[HISS] model 2 of the a-HfO2/a-SiO2 interface with a nearby O vacancy and added F, distance from interface 1 into the amorphous HfO2: 0.3 Å (remark: one site in one model; not checked against measurements): energy released on binding a free F atom, with the defect in charge state +1 both before and after = 6.97 eV, energy gain on capture of a free F atom (positive if bound), Fermi level at the a-HfO2 conduction band minimum = 3.88 eV
[r2SCAN meta-GGA] an N dangling bond (backed by three Ga) with added F near the interface of Al2O3 on GaN(0001), 1.3 Å into the GaN from interface 2, the N face, (000-1), of GaN against Al2O3 (remark: one site in one model; the site was built around H, so may be tight; a lower structure may be missing; not checked against measurements): energy released on binding a free F atom, with the defect in charge state 0 both before and after = 2.44 eV, binding energy with respect to free atomic fluorine (positive if favorable) for a Fermi level at the GaN valence band edge = 2.44 eV
[r2SCAN meta-GGA] a regular Si-Si bond with added F near the interface of SiO2 on relaxed Si0.5Ge0.5(001), 0.7 Å into the Si0.5Ge0.5 from interface 2 (remark: one site in one model; the passivant doesn't stay bonded at the defect; not checked against measurements): fluorine binding energy referenced to the isolated atom (Fermi energy at the center of the Si0.5Ge0.5 bandgap, positive if favorable) = 3.99 eV, binding energy relative to an isolated F atom with the Fermi level at the conduction band minimum of Si0.5Ge0.5 (positive = bound) = 4.29 eV
[HSE06 hybrid DFT] near-interface V_O–F defect in the a-Al2O3/β-Ga2O3(-201) stack, distance from interface 1 into the amorphous Al2O3: 5.0 Å (remark: one site in one model; a lower structure may be missing; not checked against measurements): binding energy (positive if bound) relative to a free F atom (Fermi level at the VBM of β-Ga2O3) = 2.05 eV, binding energy (positive if bound) relative to a free F atom (Fermi level at mid-gap of β-Ga2O3) = 4.14 eV, binding energy (positive if bound) relative to a free F atom (Fermi level at the CBM of β-Ga2O3) = 6.24 eV
[HSE06 hybrid DFT] N on O's site with added F near the interface of amorphous HfO2 on amorphous In2O3, 0.6 Å into the amorphous In2O3 from interface 1 (remark: one site in one model; its depth differs with its charge; not checked against measurements): energy released on binding a free F atom, with the defect in charge state -1 both before and after = 3.51 eV
[HISS] V_O+F near the interface of Al2O3 and In-terminated InAs(001), 0.4 Å into the amorphous Al2O3 from interface 1, the upper cation-terminated (001) face of InAs against Al2O3 (remark: one site in one model; includes a wider rearrangement of the stack; not checked against measurements): energy released on binding a free F atom, with the defect in charge state +1 both before and after = 6.26 eV
[r2SCAN meta-GGA] O vacancy with added F near the interface of SiO2 on the polar faces of 4H-SiC (model 3), 0.8 Å into the a-SiO2 from interface 1, (0001) Si face of 4H-SiC in contact with SiO2 (remark: one site in one model; the passivant doesn't stay bonded at the defect; not checked against measurements): energy released on binding a free F atom, with the defect in charge state 0 both before and after = 4.63 eV, Eb vs. free F atom (EF = Ev + Eg/2 in 4H-SiC, > 0 if bound) = 4.63 eV, F binding energy Eb (free-atom reference, positive if bound, EF at the 4H-SiC CBM) = 5.35 eV
[r2SCAN meta-GGA] an N dangling bond (backed by three Ga) with added F near the interface of SiO2 on the polar faces of Al0.25Ga0.75N, 1.1 Å into the Al0.25Ga0.75N from interface 2, the N face, (000-1), of Al0.25Ga0.75N against SiO2 (remark: one site in one model; the defect moves or rebonds away from this site; the site was built around H, so may be tight; a lower structure may be missing; the passivant also bonds to other atoms; not checked against measurements): energy released on binding a free F atom, with the defect in charge state +1 both before and after = 1.47 eV